Computed values

Ag4Li [Immm, orthorhombic] / HSE06 hybrid DFT / enthalpy of formation -0.1 eV atom⁻¹